First-principles data

When the rubidium scandium oxide RbScO2 [R-3m, rhombohedral] is calculated with DFT (r2SCAN), the D_calc is 4.60 g/cm³, the signed distance to the hull of all other phases (positive above) is -24 meV atom⁻¹ and the atomization energy per atom is 5.55 eV/atom.

When the yttrium aluminum oxide Y4Al4O11 [P1, triclinic] is calculated with DFT (r2SCAN), the D_calc is 5.23 g/cm³, the signed distance to the hull of all other phases (positive above) is 82 meV atom⁻¹ and the atomization energy per atom is 6.72 eV/atom.

When DySF (P4/nmm) is measured, the density is 7.31 g/cm³ (tetragonal PbFCl type, X-ray density). When DySF [P4/nmm] is calculated with r2SCAN+rVV10, the D_calc is 7.45 g/cm³ and the signed distance to the hull of all other phases (positive above) is -38 meV atom⁻¹.

In experiments on Pr5Si4 (P41212), the density is 5.829 g/cm³ (X-ray). We ran DFT (r2SCAN) on the praseodymium silicide Pr5Si4 [P4_12_12, tetragonal] (no spin) and found that its D_calc is 5.58 g/cm³ and its density of states at the Fermi energy is 0.887 per eV per atom.

When the copper silicide Cu3Si [P6_3/mmc, hexagonal] is calculated with DFT (r2SCAN), the D_calc is 7.82 g/cm³, the signed distance to the hull of all other phases (positive above) is 23 meV atom⁻¹, the atomization energy per atom is 4.14 eV/atom and the density of states at the Fermi energy is 0.25 per eV per atom.

When the lithium zirconium tungsten oxide Li2ZrWO6 [R3, rhombohedral] is calculated with DFT (PBEsol), the D_calc is 5.98 g/cm³ and the signed distance to the hull of all other phases (positive above) is 44 meV atom⁻¹.

We ran r2SCAN+rVV10 on zinc-blende GeSi [F-43m] and found that its D_calc is 3.95 g/cm³, its signed distance to the hull of all other phases (positive above) is 13 meV atom⁻¹ and its atomization energy per atom is 4.43 eV/atom.

As measured, Ca2CuO3 (Immm) has a density of 4.28 g/cm³ (single crystal, directly measured density). We ran r2SCAN+U on Ca2CuO3 [Immm] and found that its D_calc is 4.27 g/cm³ and its signed distance to the hull of all other phases (positive above) is -4 meV atom⁻¹.

When the silver magnesium gallium selenide AgMg2GaSe4 [I-42m, tetragonal] is calculated with DFT (r2SCAN), the D_calc is 4.40 g/cm³, the signed distance to the hull of all other phases (positive above) is 6 meV atom⁻¹ and the atomization energy per atom is 3.41 eV/atom.

We ran DFT (r2SCAN) on MgPt3Ga3 intermetallic [Ia-3d, cubic] and found that its D_calc is 12.13 g/cm³, its signed distance to the hull of all other phases (positive above) is 14 meV atom⁻¹, its atomization energy per atom is 4.62 eV/atom and its density of states at the Fermi energy is 0.19 per eV per atom.

We ran DFT (r2SCAN) on Zr2BN [Cmcm, orthorhombic] and found that its D_calc is 6.68 g/cm³, its signed distance to the hull of all other phases (positive above) is 45 meV atom⁻¹, its atomization energy per atom is 6.96 eV/atom and its density of states at the Fermi energy is 0.30 per eV per atom.

When ScNiBC [P4/nmm, tetragonal] is calculated with DFT (r2SCAN), the D_calc is 4.94 g/cm³, the signed distance to the hull of all other phases (positive above) is -31 meV atom⁻¹, the atomization energy per atom is 6.26 eV/atom and the density of states at the Fermi energy is 0.17 per eV per atom.

When the manganese nickel germanide MnNi3Ge2 [P6_3/mmc, hexagonal] is calculated with DFT (r2SCAN), the D_calc is 8.41 g/cm³, the signed distance to the hull of all other phases (positive above) is 29 meV atom⁻¹, the atomization energy per atom is 4.43 eV/atom and the density of states at the Fermi energy is 0.56 per eV per atom.

Experimentally, YTaO4 (M' monoclinic, P2/c) has a density of 7.55 g/cm³ (lightly doped phosphor). We ran r2SCAN+rVV10 on M'-YTaO4 [P2/c, monoclinic] and found that its D_calc is 7.61 g/cm³, its signed distance to the hull of all other phases (positive above) is -72 meV atom⁻¹ and its atomization energy per atom is 7.63 eV/atom.

When the gallium aluminum antimonide GaAlSb2 [R3m, rhombohedral] is calculated with r2SCAN+rVV10, the D_calc is 4.90 g/cm³, the signed distance to the hull of all other phases (positive above) is 3 meV atom⁻¹ and the atomization energy per atom is 3.31 eV/atom.

We ran DFT (PBEsol) on the iridium germanide Ir3Ge7 [Im-3m, cubic] and found that its D_calc is 11.03 g/cm³, its signed distance to the hull of all other phases (positive above) is -39 meV atom⁻¹ and its density of states at the Fermi energy is 0.09 per eV per atom.

We ran r2SCAN+rVV10 on the strontium bismuth oxide Sr6Bi3O [Cmc2_1, orthorhombic] and found that its D_calc is 4.96 g/cm³, its signed distance to the hull of all other phases (positive above) is 147 meV atom⁻¹, its atomization energy per atom is 3.58 eV/atom and its density of states at the Fermi energy is 0.40 per eV per atom.

When the terbium iron silicide TbFeSi [P4/nmm, tetragonal] is calculated with DFT (r2SCAN), the D_calc is 7.37 g/cm³, the signed distance to the hull of all other phases (positive above) is 53 meV atom⁻¹ and the density of states at the Fermi energy is 0.77 per eV per atom.

We ran DFT (r2SCAN) on the praseodymium gallium selenide Pr3GaSe2 [C2/m, monoclinic] and found that its D_calc is 6.37 g/cm³, its signed distance to the hull of all other phases (positive above) is 37 meV atom⁻¹ and its density of states at the Fermi energy is 0.28 per eV per atom.

When Zr5AgPb3 [P63/mcm] is calculated with DFT (r2SCAN), the D_calc is 9.75 g/cm³, the signed distance to the hull of all other phases (positive above) is -10 meV atom⁻¹, the atomization energy per atom is 4.76 eV/atom and the density of states at the Fermi energy is 0.80 per eV per atom.

We ran DFT (r2SCAN) on the potassium bismuth oxide KBiO3 [I4/mcm, tetragonal] and found that its D_calc is 6.75 g/cm³, its signed distance to the hull of all other phases (positive above) is 66 meV atom⁻¹, its atomization energy per atom is 3.55 eV/atom and its density of states at the Fermi energy is 0.21 per eV per atom.

We ran DFT (r2SCAN) on the titanium molybdenum nitride TiMoN2 [P-6m2, hexagonal] and found that its D_calc is 7.35 g/cm³, its atomization energy per atom is 6.05 eV/atom and its density of states at the Fermi energy is 0.443 per eV per atom.

When PbCrO4 (Pnma) is measured, the density is 6.21 g/cm³ (orthorhombic). When PbCrO4 (P21/c) is measured, the cohesive energy is 2519.2 kJ/mol (298.15 K, atomisation enthalpy at 298 K). When orthorhombic PbCrO4 is calculated with r2SCAN+rVV10, the D_calc is 6.40 g/cm³, the signed distance to the hull of all other phases (positive above) is 19 meV atom⁻¹ and the atomization energy per atom is 4.82 eV/atom.

We ran DFT (r2SCAN) on orthorhombic Y2TiO5 [Pnma] and found that its D_calc is 4.74 g/cm³, its signed distance to the hull of all other phases (positive above) is -20 meV atom⁻¹ and its atomization energy per atom is 7.13 eV/atom.